## Cs5F4Cl [C2/m]
PBEsol results
energy of formation: -2.5 eV/atom